DFT results

α-quartz SiO2 [P3221], As on Si's site next to Sn on Si's site, charge 0, spin 1/2, about C1 symmetry, nucleus: Si with 4 O at 1.61 to 1.62 Å, 3.15 Å from the atom with the most spin; PBEsol on HSE06 geometries (remark: this charge is never the stable one; the isotropic part lacks core polarization); isotropic hyperfine interaction with the ²⁹Si nucleus: -22.0 MHz; ²⁹Si dipolar hyperfine coupling T (A∥ = a_iso + 2T): -2.94 MHz
polar o-phase (Pca21) HfO2 (111) film with 2 layers of metal ions and vacuum on both sides, bulk P along [001], 4 surface oxygen per face per 45 Å² cell replaced, each by 2 fluorine atoms; HSE06 on r²SCAN+rVV10 geometries (remark: this method missed its lab check; it may have no barrier to the lower form; only metastable; the k-mesh can miss a band edge); bulk-referenced ionization potential of the positively polarized surface: 10.71 eV; bulk-referenced ionization potential of the negatively polarized surface: 11.15 eV
(2×1)-reconstructed Si(100) surface with each dimer atom capped by one Cl, Hf atom (in C13H17HfO; bonded to O and 10 C, and to Cl of the surface) of reacted Hf(MeCp)2Me(OMe) (split into C13H17ClHfO (with Cl from the slab, with no bond to the surface) and CH3 (on Si)), adsorbed at a surface density of 0.42 × 10¹⁴ per cm²; r²SCAN ΔSCF on r²SCAN+rVV10 geometries (remark: its lab check passed, but had no case like this; its calibration, in a metal, may not carry over; other products may be lower; less sure for a transition metal in a compound); Hf 4f7/2 core ionization energy (relative to the vacuum level of the surface with no adsorbate, calibrated using one experimental peak): 21.00 eV